Simulation summary

Formula	Space group	Case	Theory	Result
ordered PbS0.25Te0.75	C2/m	-	r²SCAN0	calculated min. direct gap 1.919 eV
Zr5Ru	Cmmm	lattice fixed to that of Nb5Ru	r²SCAN	lowest zone-centre optic mode frequency (negative when imaginary) 63.09 cm⁻¹